First-principles data

With r²SCAN+rVV10 with HSE06 band edges, we obtain for SmRh (100) [Pm-3m] on a CsAuCl3 (001) [I4/mmm] substrate (remark: this method failed a lab check: a barrier's change between two metals on one substrate; 4f levels left out) an electron Schottky barrier of 0.12 eV and a hole Schottky barrier of 0.72 eV.
Calculations on TaB2 (0001) [P6/mmm] on an InSe (0001) [P-6m2] substrate with r²SCAN+rVV10 with HSE06 band edges (remark: this method failed a lab check: a barrier's change between two metals on one substrate) yield an electron Schottky barrier of 0.50 eV and a hole Schottky barrier of 0.60 eV.
With r²SCAN+rVV10 with HSE06 band edges, we obtain for Pd5B2 (100) [C2/c] on a La2Pd2O5 (110) [P4_2/m] substrate (remark: this method failed a lab check: a barrier's change between two metals on one substrate) an electron Schottky barrier of 0.65 eV and a hole Schottky barrier of 2.21 eV.
Calculations on amorphous Hf0.8Ba0.2O1.8 on GaN with r²SCAN with hybrid band edges (remark: a learned potential made the glass; this method failed a lab check: barrier for electrons) yield a ΔEc (barrier for electrons) of 1.946 eV.
With r²SCAN+rVV10 with HSE06 band edges, we obtain for ZrRu (100) [Pm-3m] on a HfO2 (100) [Pca2_1] substrate (remark: this method failed a lab check: a barrier's change between two metals on one substrate) an electron Schottky barrier of 1.24 eV and a hole Schottky barrier of 4.80 eV.
Calculations on 6H-SiC (000-1) with a Bi overlayer with r²SCAN with HSE06 band edges (remark: this method failed its lab check) yield an electron Schottky barrier of 2.02 eV and a hole Schottky barrier of 0.89 eV.
With r²SCAN+rVV10 with HSE06 band edges, we obtain for the Cu (001)–orthorhombic perovskite-structured LaScO3 (001) interface an electron Schottky barrier of 2.23 eV.
With r²SCAN with HSE06 band edges, we obtain for Si (111) with a ScSi overlayer, with Pt segregated at the interface (remark: this method failed its lab check) an electron Schottky barrier of 0.55 eV and a hole Schottky barrier of 0.57 eV.